Calculated properties

According to r²SCAN, CaRhZn4 (Pmma) has a volume of 18 Å³ per atom.
At the r²SCAN level, the Na-Ba-Ag compound NaBa2Ag2 (P4/mbm, no. 127) shows a reflectance (450 nm) of 48 %, a reflectance (550 nm) of 47 %, a reflectance (633 nm) of 58 % and a reflectance (650 nm) of 59 %.
At the r2SCAN+rVV10 level, AgUSe3 (R-3) shows a hole mass (in the ab plane) of 2.0 m_e and a hole mass (along c) of 1.3 m_e.
At the r2SCAN+rVV10 level, YPSe4 (P21/c) shows an energy above hull of 0.0 meV/atom, a cohesive energy of 4.11 eV/atom and a density of 4.45 g/cm³.